According to r2SCAN+rVV10, the antipolar Pbca phase of Hf0.5Zr0.5O2 with Ga substituted on 12.5% of the cation sites and 3.12% of the O sites vacant for charge compensation (clamped to the polar phase's (111) plane at 0% biaxial strain, in its own lowest orientation, one quasi-random Hf14Zr14Ga4O62 cell) has an ECN of Ga of 5.6, a mean bond length of gallium atoms of 2.019 Å, an ECN of Hf of 6.5, a mean bond length of hafnium atoms of 2.120 Å, an ECN of Zr of 6.7 and a mean bond length of zirconium atoms of 2.148 Å. According to r2SCAN+rVV10, Ca and Nb co-doped wurtzite GaN (25% and 12.5% of cation sites, respectively) (stress-free, one quasi-random Ga30Ca12Nb6N48 cell) has an ECN of Ga of 3.7, a mean bond length of gallium atoms of 1.959 Å, an ECN of Nb of 3.9, a mean bond length of niobium atoms of 1.956 Å, an ECN of Ca of 3.9 and a mean bond length of calcium atoms of 2.270 Å.